Compound; System; Functional; Remark; E_ads of the molecule (negative = bound) [eV]
amorphous SiO2 with 4.1×10¹⁴ OH/cm²; CF3C2H4SH adsorbed, surface cell area 1.45 nm²; ωB97M-V//r2SCAN+rVV10; "not checked against measurements; one patch of a glass that a learned potential made; the slab has a lower form"; -0.84